Q: What does transition-state theory on r²SCAN+rVV10 give for the reaction O-WF5* + MeNH2 → O-WF4(NHMe)* + HF (co-reactant's ligand exchange; following O-H* + WF6 → O-WF5* + HF; the grafted W is bonded to one O of the surface) on α-cristobalite SiO2(101) with a single-silanol density of 4.9 nm⁻² (periodic cell with a 1.63 nm² cross section) (remark: this method missed its lab check on barriers; a higher saddle may lie on the way; the products lie above the transition state)?
A: The log10 of the first-order rate constant in s⁻¹ for barrier crossing from the adsorbed state at 300 °C is 5.8 and the log10 of the first-order rate constant in s⁻¹ for barrier crossing from the adsorbed state at 400 °C is 7.1.